Simulation summary

FeSi (space group Pm-3m)
functional: r2SCAN
heat of formation: -0.27 eV atom⁻¹
experiment: FeSi (P213): formation enthalpy = -80.33 kJ/mol (298 K)

tetragonal PdTi2V (space group P4/mmm)
functional: r2SCAN
heat of formation: -0.35 eV atom⁻¹

orthorhombic Ge5Ni3Pr2 (space group Ibam)
functional: r2SCAN
heat of formation: -0.67 eV atom⁻¹

tetragonal O4TaTi (space group I41md)
functional: r2SCAN+U
heat of formation: -3.24 eV atom⁻¹

trigonal GdLa2O3 (space group P-3m1)
functional: r2SCAN
heat of formation: -3.04 eV atom⁻¹

cubic Na3AsS4 (sodium thioarsenate) (space group I-43m)
functional: r2SCAN
heat of formation: -0.92 eV atom⁻¹

orthorhombic Co5Ga6Mn (space group Immm)
functional: r2SCAN
heat of formation: -0.17 eV atom⁻¹

hexagonal AlSc2 (space group P63/mmc)
functional: revTPSS
heat of formation: -0.36 eV atom⁻¹